DFT results

| formula | symmetry | system | functional | result |
|---|---|---|---|---|
| trigonal NpHgBaBr6 | No. 149 | 237Np Mössbauer effect | r2SCAN+rVV10 | isomer shift against NpAl2 (Np) 0.00 mm/s |
| monoclinic NpCaK2Te4 | No. 10 | 237Np Mössbauer effect | r2SCAN+rVV10 | isomer shift against NpAl2 (Np) 5 mm/s |
| orthorhombic Np2NiBaS4 | No. 63 | 237Np Mössbauer effect | DFT-r2SCAN | isomer shift against NpAl2 (Np) 24 mm/s |
| rhombohedral Np3LiRb3Se8 | No. 166 | 237Np Mössbauer effect | r2SCAN+rVV10 | isomer shift against NpAl2 (Np) 0.00 mm/s |
| trigonal NpPtPbO6 | No. 163 | 237Np Mössbauer effect | DFT-r2SCAN | isomer shift against NpAl2 (Np) -57 mm/s |
| monoclinic SnNpCsSe3 | No. 11 | 237Np Mössbauer effect | r2SCAN+rVV10 | isomer shift against NpAl2 (Np) 23 mm/s |
| rhombohedral NpY3Rb3S8 | No. 166 | 237Np Mössbauer effect | r2SCAN+rVV10 | isomer shift against NpAl2 (Np) -5 mm/s |
| cubic NpSrCs2O6 | No. 225 | 237Np Mössbauer effect | DFT-r2SCAN | isomer shift against NpAl2 (Np) -89 mm/s; quadrupole coupling (Np) 0.00 mm/s |
| orthorhombic NpCsF4 | No. 62 | 237Np Mössbauer effect | DFT-r2SCAN | isomer shift against NpAl2 (Np) 37 mm/s |
| monoclinic NpHgTl2Br8 | No. 10 | 237Np Mössbauer effect | DFT-r2SCAN | isomer shift against NpAl2 (Np) -1 mm/s |
| Na2TlNpBr6 | R3 | 237Np Mössbauer spectrum | DFT-r2SCAN | isomer shift against NpAl2 (Np) 29 mm/s |
| monoclinic Np2CdRb2Se6 | No. 12 | 237Np Mössbauer effect | r2SCAN+rVV10 | isomer shift against NpAl2 (Np) -2 mm/s |
| rhombohedral NpPdNa2O6 | No. 148 | 237Np Mössbauer effect | DFT-r2SCAN | isomer shift against NpAl2 (Np) -61 mm/s |
| cubic NpFeRb2O6 | No. 225 | 237Np Mössbauer effect | DFT-r2SCAN | isomer shift against NpAl2 (Np) -77 mm/s |
| monoclinic NpPbLiO5 | No. 15 | 237Np Mössbauer effect | DFT-r2SCAN | isomer shift against NpAl2 (Np) -82 mm/s; quadrupole coupling (Np) 120.71 mm/s; field gradient Vzz (Np) 61.7 ×10²¹ V/m²; field gradient's asymmetry (Np) 0.98 |
| LiBa2NpO6 | C2/m | 237Np Mössbauer spectrum | DFT-r2SCAN | isomer shift against NpAl2 (Np) -85 mm/s; quadrupole coupling (Np) -2.99 mm/s; field gradient Vzz (Np) -1.53 ×10²¹ V/m²; field gradient's asymmetry (Np) 0.81 |
| monoclinic NpRb2O2Br4 | No. 12 | 237Np Mössbauer effect | DFT-r2SCAN | isomer shift against NpAl2 (Np) -41 mm/s |
| trigonal NpGaCsBr6 | No. 149 | 237Np Mössbauer effect | DFT-r2SCAN | isomer shift against NpAl2 (Np) -1 mm/s |
| trigonal Zn2Rh3Np | No. 164 | 237Np Mössbauer effect | DFT-r2SCAN | isomer shift against NpAl2 (Np) -31 mm/s |
| trigonal VNpNaCl6 | No. 163 | 237Np Mössbauer effect | DFT-r2SCAN | isomer shift against NpAl2 (Np) 30 mm/s |
| monoclinic PuNpTl2S4 | No. 10 | 237Np Mössbauer effect | r2SCAN+rVV10 | isomer shift against NpAl2 (Np) 19 mm/s |
| orthorhombic NpTbPo4 | No. 44 | 237Np Mössbauer effect | r2SCAN+rVV10 | isomer shift against NpAl2 (Np) 21 mm/s |
| Sr2UNpN6 | C2/m | 237Np Mössbauer spectrum | DFT-r2SCAN | isomer shift against NpAl2 (Np) -74 mm/s |
| monoclinic Zn2NpO10P2 | No. 12 | 237Np Mössbauer effect | DFT-r2SCAN | isomer shift against NpAl2 (Np) -56 mm/s |